DFT results

CaMg2S3 (P-3m1) by PET-MAD-S 1.6 (machine-learned potential) → min. optical phonon freq. at Γ (imag. as negative) 132.5 cm⁻¹
La2FePdO6 (R-3), Ni at the Pd position, 1 in 4 by DFT (r2SCAN) (remark: not the ground state) → substitutional energy -1.9 eV
SnAl2O4 (Ama2), neutral Cu in an interstitial position, 42-atom cell, from the pure elements by SevenNet-l3i5 (machine-learned potential) → E_form 2.0 eV
InGa2Al2N5 (I4mm), neutral Al-on-Ga antisite (6-fold site), 50-atom cell, from the pure elements by DFT (LDA) (remark: doubtful: it includes the strain energy of another functional's geometry) → E_form -2.5 eV
Ni4TiSi3 (Cmm2) by DFT (PBEsol) → cell volume per atom 12 Å³/atom
Ba3In2O5Se (P4/mmm), neutral Cu in an interstitial position, 33-atom cell, from the pure elements by rev-vdW-DF2 (remark: doubtful: it includes the strain energy of another functional's geometry) → E_form 2.5 eV
chalcopyrite CuAlSe2, In at the Cu position, 1 in 10 by DFT (PBEsol) → substitutional energy 1.6 eV
Y8FeSb3TeSe3 (C2/m) by DFT (PBEsol) → ΔH_f -1.2 eV atom⁻¹